With r2SCAN+rVV10, we obtain for the ligand transfer F* + AlCl(CH3)2 → Cl* + AlF(CH3)2, which hands Cl to a top Al atom (originally bonded to 5 F) on 5-coordinate surface site on α-AlF$_{3}$(01$\bar{1}$2) (surface unit cell of 1.92 nm²) (remark: the ligand ends on another atom) a Cl-Al distance in the product between the atoms that were meant to bond of 3.95 Å.